PBEsol ΔSCF on r²SCAN+rVV10 geometries gives a surface Hf atom (bonded to 6 O, and to Cl of the adsorbate; 1.1 Å below the adsorbate-free surface's top heavy atom; Hf-O 1.96 to 2.26 Å, Hf-adsorbate Cl 2.83 Å) beside intact adsorbed SiCl4 on OH-terminated m-HfO2(001) (7.6 bridging OH nm⁻²) (at a coverage of 0.95/nm²) (remark: its lab check passed, but had no case like this; less sure for a transition metal in a compound) a core-level Hf 4f7/2 binding-energy shift (relative to the substrate's own line) of 0.01 eV.